Formula & Theory & W-Cl distance (reacting bond in the first reactant) [Å] & W-Cl Mayer bond order (reacting bond in the first reactant) & Hirshfeld charge on the W in the first reactant [e] & H-N distance (reacting bond in the second reactant) [Å] & H-N Mayer bond order (reacting bond in the second reactant) \\
\hline
vapor-phase protolysis WO2Cl2 + HN(CH3)2 -> WO2(N(CH3)2)Cl + HCl & ωB97X-D3(BJ) & 2.25 & 1.09 & 0.78 & 1.01 & 0.98 \\